Calculated properties

Crystal	Symmetry	Case	Method	Result	measured
Au2WS4	P-42m, no. 111	under uniaxial strain of -3% in the [110] direction	PBE+D3(BJ)	minimum optical phonon frequency ω_min at the Γ point (imaginary modes negative) 34.68 cm-1	-
HfTiO4	Pmn2_1, no. 31	P = 20 GPa	DFT (PBE)	unit-cell edge length a 3.058 angstrom; unit cell dimension b 9.330 angstrom; unit-cell parameter c 4.499 angstrom; density 7.514 g/cm³; mean nearest-neighbor separation 1.954 angstrom; shortest Hf nearest-neighbour distance 2.029 angstrom	HfTiO4 (Pbcn) at ambient pressure: density = 7.21 g/cm³
PtGeNi2Si4	Pm, no. 6	at the lattice parameters of PtPdNi2Si4	DFT (PBE)	calculated band gap E_g 0.00 eV	-
KCdBi	P4/nmm	-	DFT-LDA	B_0 28 GPa	-